Computed values

1. orthorhombic YSc2N3 (Cmcm): PET-OMat-S (machine-learned potential) formation energy -1.8 eV per atom
2. KSbF6 (R-3): DD-r2SCANH+SOC theoretical direct band gap 11.92 eV
3. trigonal BiHgSb (P3m1): DFT (PBEsol) volume 29 A^3/atom
4. TiZrB4 (P6/mmm): PET-OMAD-S (machine-learned potential) elastic tensor component C44 229.0 GPa, Poisson's ratio (Voigt–Reuss–Hill average) 0.125, polycrystalline longitudinal sound velocity 9.770 km s⁻¹, transverse wave speed cT in a polycrystalline solid 6.398 km s⁻¹, Debye temperature from elastic constants 995.2 K
5. tetragonal Zn4Zr4Cd3Mg (I4mm): r2SCAN meta-GGA density 7.060 g/cm³, average nearest-neighbor distance ⟨dNN⟩ 2.871 Å, unit cell dimension a 4.394 Å, lattice constant c 24.07 Å, avg. distance from Mg to its 12 NNs 3.012 Å, avg. distance from Cd to its 12 NNs 3.013 Å
6. zinc-blende BeS: AFQMC K0 101 GPa [measured: bulk modulus = 105 GPa]
7. Na2LiGaF6 (Fm-3m): rev-vdW-DF2 volume 12 A^3/atom
8. rhombohedral Ga3InP3As (R3m), -1.5% biaxial strain in the (0001) plane: HSE06 hybrid DFT (remark: without LO-TO splitting) highest-frequency Γ mode without LO–TO splitting 379 cm^-1